r2SCAN+rVV10 gives the 6-cation-layer rutile (P42/mnm) TiO₂(101) slab in vacuum (2×1 cell of 50 Å² with 1 (O → 2 Cl) exchanges per face) (remark: not checked against measurements) a tensile (+) or compressive (−) surface stress along the cell's 9.17 Å axis of -0.11 N/m, a surface stress perpendicular to the 9.17 Å cell edge (tensile positive) of 0.18 N/m and a magnitude of the surface stress fxy (x along the 9.17 Å cell edge) of 0.02 N/m.